According to rev-vdW-DF2, C$_{2}$H$_{6}$ bound to the (001) face of β-Mo$_{2}$N terminated by both molybdenum and nitrogen (remark: this method missed its lab check on binding energies) has a harmonic Gibbs free energy of adsorption at 10 Pa and 200 °C of 0.69 eV, a harmonic Gibbs free energy of adsorption at 10 Pa and 300 °C of 0.90 eV and a harmonic Gibbs free energy of adsorption at 10 Pa and 400 °C of 1.10 eV.
According to r2SCAN+rVV10//rev-vdW-DF2, SiI$_{2}$* on Si-terminated TiSi(210) (cell axes b < c < a) (remark: the same calculation in rev-vdW-DF2 missed its lab check on binding energies; a bond is so stretched that an adsorbate may be little more than its pieces) has a harmonic Gibbs free energy of adsorption at 10 Pa and 200 °C of -1.79 eV, a harmonic Gibbs free energy of adsorption at 10 Pa and 300 °C of -1.52 eV and a harmonic Gibbs free energy of adsorption at 10 Pa and 400 °C of -1.26 eV.
According to RPBE//rev-vdW-DF2, MoOBr3 adsorbed on Si-terminated hexagonal MoSi2(10-11) (remark: the same calculation in rev-vdW-DF2 missed its lab check on binding energies; the surface itself rearranges; some starts fell apart, so it may be short-lived) has a harmonic Gibbs free energy of adsorption at 10 Pa and 200 °C of 0.08 eV, a harmonic Gibbs free energy of adsorption at 10 Pa and 300 °C of 0.39 eV and a harmonic Gibbs free energy of adsorption at 10 Pa and 400 °C of 0.70 eV.
According to r2SCAN+rVV10//rev-vdW-DF2, MoCp(CO)2(NO) adsorbed on Mo(110) (remark: the same calculation in rev-vdW-DF2 missed its lab check on binding energies; some starts fell apart, so it may be short-lived) has a harmonic Gibbs free energy of adsorption at 10 Pa and 200 °C of -5.18 eV, a harmonic Gibbs free energy of adsorption at 10 Pa and 300 °C of -4.84 eV and a harmonic Gibbs free energy of adsorption at 10 Pa and 400 °C of -4.50 eV.
At the optB88-vdW//rev-vdW-DF2 level, SiH$_{4}$ on Si-terminated NbSi$_{2}$(10-12) (remark: the same calculation in rev-vdW-DF2 missed its lab check on binding energies; some starts fell apart, so it may be short-lived) shows a harmonic Gibbs free energy of adsorption at 10 Pa and 200 °C of 0.46 eV, a harmonic Gibbs free energy of adsorption at 10 Pa and 300 °C of 0.70 eV and a harmonic Gibbs free energy of adsorption at 10 Pa and 400 °C of 0.94 eV.
At the RPBE//rev-vdW-DF2 level, TiBr3 adsorbed on Al-terminated Al3Ti(110) (remark: the same calculation in rev-vdW-DF2 missed its lab check on binding energies; the program warned about an electronic state) shows a harmonic Gibbs free energy of adsorption at 10 Pa and 200 °C of -0.21 eV, a harmonic Gibbs free energy of adsorption at 10 Pa and 300 °C of 0.06 eV and a harmonic Gibbs free energy of adsorption at 10 Pa and 400 °C of 0.34 eV.
According to optB88-vdW//rev-vdW-DF2, Ta(CH$_{3}$O)$_{5}$ on Si-terminated TaSi$_{2}$(10-12) (remark: the same calculation in rev-vdW-DF2 missed its lab check on binding energies) has a harmonic Gibbs free energy of adsorption at 10 Pa and 200 °C of -0.02 eV, a harmonic Gibbs free energy of adsorption at 10 Pa and 300 °C of 0.34 eV and a harmonic Gibbs free energy of adsorption at 10 Pa and 400 °C of 0.69 eV.
According to rev-vdW-DF2, SiF$_{3}$CH$_{3}$ on Si-terminated CoSi$_{2}$(111) (remark: this method missed its lab check on binding energies) has a harmonic Gibbs free energy of adsorption at 10 Pa and 200 °C of 0.86 eV, a harmonic Gibbs free energy of adsorption at 10 Pa and 300 °C of 1.08 eV and a harmonic Gibbs free energy of adsorption at 10 Pa and 400 °C of 1.30 eV.